Computed values

Formula, Symmetry, Functional, Result
CuAg2F5, "Pbam, #55", r²SCAN+U, average Bader volume of Ag 15.2 Å³; average Bader volume of Cu 8.7 Å³; average Bader volume of F 11.6 Å³
Ga3ZnNi12, "P4/mmm, #123", DFT (r2SCAN), average Bader volume of Ni 11.2 Å³; average Bader volume of Zn 10.4 Å³; average Bader volume of Ga 10.9 Å³
Ti3K4S14, "C2/c, #15", DFT (r2SCAN), average Bader volume of K 21.9 Å³; average Bader volume of Ti 8.9 Å³; average Bader volume of S 27.9 Å³
Al5PtNiLa, "Imm2, #44", DFT (r2SCAN), average Bader volume of La 22.6 Å³; average Bader volume of Ni 28.8 Å³; average Bader volume of Pt 36.9 Å³; average Bader volume of Al 10.9 Å³
CaMg5Ag2, Immm, DFT (r2SCAN), average Bader volume of Ca 16.9 Å³; average Bader volume of Mg 13.3 Å³; average Bader volume of Ag 51.8 Å³
YMg14Ga, P-6m2, DFT (r2SCAN), average Bader volume of Y 23.3 Å³; average Bader volume of Mg 19.3 Å³; average Bader volume of Ga 43.8 Å³
KAuS2O8, "C2/c, #15", DFT (r2SCAN), average Bader volume of K 19.8 Å³; average Bader volume of Au 19.1 Å³; average Bader volume of S 3.6 Å³; average Bader volume of O 15.3 Å³
Pd6As2Se, C2/m, DFT (r2SCAN), average Bader volume of Pd 16.2 Å³; average Bader volume of As 14.7 Å³; average Bader volume of Se 20.1 Å³